Computed values

When the reaction O-MoCl4* + H2O → O-MoCl3(OH)* + HCl (co-reactant's ligand exchange; following O-H* + MoCl5 → O-MoCl4* + HCl; the grafted Mo is bonded to one O of the surface) on α-cristobalite SiO2(101) terminated by 4.9 non-geminal single silanol groups per nm² (surface supercell of 1.63 nm²) is calculated with transition-state theory on HSE06-D3(BJ)//r²SCAN+rVV10 with a CCSD(T) cluster correction (remark: r2SCAN+rVV10 missed its lab check on barriers; a lower path may exist; the products lie above the transition state), the log10 of the rate in s⁻¹ per unoccupied site for gas-phase reactant at 1 Torr crossing the barrier at 200 °C is 0.4, the log10 of the rate in s⁻¹ per unoccupied site for gas-phase reactant at 1 Torr crossing the barrier at 300 °C is 0.5, the log10 of the rate in s⁻¹ per unoccupied site for gas-phase reactant at 1 Torr crossing the barrier at 400 °C is 0.6, the log₁₀ of the first-order rate constant for reaction from the adsorbed state, in s⁻¹, at 100 °C is -0.9, the log₁₀ of the first-order rate constant for reaction from the adsorbed state, in s⁻¹, at 200 °C is 1.9 and the log₁₀ of the first-order rate constant for reaction from the adsorbed state, in s⁻¹, at 300 °C is 3.7. We ran transition-state theory on rev-vdW-DF2//r²SCAN+rVV10 on the etch step (*Ge)SiF3 + HF(g) → *GeH + SiF4(g) (HF breaking the last Si-Ge back bond; once the site has reacted with 2 HF) on Si0.5Ge0.5(100)-(2×1), with one H on each dimer atom (starting geometry around one Si atom: Si-F bonds of 1.58, 1.59 and 1.59 Å, Si-Ge bond of 2.37 Å, in a cell of 1.22 nm²) (remark: r2SCAN+rVV10 missed its lab check on barriers; one random arrangement of the alloy) and found that its base-10 logarithm of the forward rate per unoccupied site in s⁻¹, from the gas at 1 Torr, 25 °C is -16.1, its base-10 logarithm of the forward rate per unoccupied site in s⁻¹, from the gas at 1 Torr, 250 °C is -8.1, its base-10 logarithm of the forward rate per unoccupied site in s⁻¹, from the gas at 1 Torr, 600 °C is -3.7, its log10 of the first-order rate constant in s⁻¹ for reaction of the adsorbed reactant at 25 °C is -9.9 and its log10 of the first-order rate constant in s⁻¹ for reaction of the adsorbed reactant at 250 °C is -0.7. We ran transition-state theory on RPBE//r²SCAN+rVV10 on the etch step (*N)2(*NH)SiF + HCOOH(g) → (*N)2SiF(OCHO)···*NH2 (HCOOH adding across the Si-N back bond (to *NH)) on NH2/NH-terminated β-Si3N4(0001) (6.0 and 6.0 nm⁻², respectively) (cell area 1.50 nm²) (remark: r2SCAN+rVV10 missed its lab check on barriers; a lower path may exist) and found that its base-10 logarithm of the forward rate per unoccupied site in s⁻¹, from the gas at 1 Torr, 25 °C is -21.6, its base-10 logarithm of the forward rate per unoccupied site in s⁻¹, from the gas at 1 Torr, 250 °C is -12.2, its base-10 logarithm of the forward rate per unoccupied site in s⁻¹, from the gas at 1 Torr, 600 °C is -7.1 and its log10 of the first-order rate constant in s⁻¹ for reaction of the adsorbed reactant at 25 °C is -12.0. When the reaction GeH3CH3(g) → GeH2CH3* + H* (dissociative adsorption) at two neighbouring rebonded atoms at a step's foot (bare Si and bare Si) on otherwise H-covered Si(001)-2×1 with rebonded SB steps (4.73 nm² cell) is calculated with transition-state theory on RPBE//r²SCAN+rVV10 (remark: r2SCAN+rVV10 missed its lab check on barriers), the log10 of the rate in s⁻¹ per unoccupied site for gas-phase reactant at 1 Torr crossing the barrier at 400 °C is 1.3, the log10 of the rate in s⁻¹ per unoccupied site for gas-phase reactant at 1 Torr crossing the barrier at 600 °C is 1.5, the log10 of the rate in s⁻¹ per unoccupied site for gas-phase reactant at 1 Torr crossing the barrier at 800 °C is 1.7 and the log10 of the rate in s⁻¹ per unoccupied site for gas-phase reactant at 1 Torr crossing the barrier at 1000 °C is 1.8. We ran transition-state theory on HSE06-D3(BJ)//r²SCAN+rVV10 on the etch step (*C)3SiH + HF(g) → (*C)2SiHF + *CH (HF breaking the Si-C back bond) on 4H-SiC(0001) with a monolayer of H (one on each outermost Si atom) (in-plane cell area of 0.98 nm²) (remark: r2SCAN+rVV10 missed its lab check on barriers; on the hexagonally stacked one of this polytype's two terraces) and found that its log10 of the forward rate per vacant site (s⁻¹) from the gas at a reactant partial pressure of 1 Torr and 25 °C is -34.4, its log10 of the forward rate per vacant site (s⁻¹) from the gas at a reactant partial pressure of 1 Torr and 250 °C is -18.5, its log10 of the forward rate per vacant site (s⁻¹) from the gas at a reactant partial pressure of 1 Torr and 600 °C is -9.9 and its base-10 logarithm of the first-order rate constant in s⁻¹ for reaction of the adsorbed reactant at 25 °C is -28.6. We ran transition-state theory on rev-vdW-DF2//r²SCAN+rVV10 on the reaction NH3 → NH2* + H* (dissociative adsorption) on (2×2)-O/Ru(0001) with 1/4 ML of O at hcp sites (surface supercell of 1.01 nm²) (remark: r2SCAN+rVV10 missed its lab check on barriers) and found that its log10 of the rate in s⁻¹ per unoccupied site for gas-phase reactant at 1 Torr crossing the barrier at 400 °C is 3.0, its log₁₀ of the first-order rate constant for reaction from the adsorbed state, in s⁻¹, at 100 °C is -5.3, its log₁₀ of the first-order rate constant for reaction from the adsorbed state, in s⁻¹, at 200 °C is -1.2, its log₁₀ of the first-order rate constant for reaction from the adsorbed state, in s⁻¹, at 300 °C is 1.4 and its log₁₀ of the first-order rate constant for reaction from the adsorbed state, in s⁻¹, at 400 °C is 3.3. When the reaction SiHCl3(g) → SiCl3* + H* (dissociative adsorption) at the two atoms of one dimer (bare Ge and bare Ge) on otherwise H-covered Ge(001)-2×1 (2.56 nm² cell) is calculated with transition-state theory on RPBE//r²SCAN+rVV10 (remark: r2SCAN+rVV10 missed its lab check on barriers), the log10 of the rate in s⁻¹ per unoccupied site for gas-phase reactant at 1 Torr crossing the barrier at 300 °C is -7.0, the log10 of the rate in s⁻¹ per unoccupied site for gas-phase reactant at 1 Torr crossing the barrier at 400 °C is -5.8 and the log10 of the rate in s⁻¹ per unoccupied site for gas-phase reactant at 1 Torr crossing the barrier at 500 °C is -4.9. We ran transition-state theory on r²SCAN+rVV10 on the ligand transfer F* + NbCl5 → Cl* + NbFCl4, which hands Cl to a top Hf atom (originally bonded to 5 F and 3 O) on F-covered monoclinic HfO2(-111), 18.3 F atoms/nm² (cell area 1.31 nm²) (remark: this method missed its lab check on barriers; a higher saddle may lie on the way; the products lie above the transition state; the starting site has a lower form; the surface is metastable, as it has a lower form) and found that its base-10 logarithm of the forward rate per unoccupied site in s⁻¹, from the gas at 1 Torr, 150 °C is -0.4, its base-10 logarithm of the forward rate per unoccupied site in s⁻¹, from the gas at 1 Torr, 250 °C is -0.5, its base-10 logarithm of the forward rate per unoccupied site in s⁻¹, from the gas at 1 Torr, 350 °C is -0.5, its log10 of the first-order rate constant in s⁻¹ for reaction of the adsorbed reactant at 150 °C is 3.6, its log10 of the first-order rate constant in s⁻¹ for reaction of the adsorbed reactant at 250 °C is 5.2 and its log10 of the first-order rate constant in s⁻¹ for reaction of the adsorbed reactant at 350 °C is 6.3.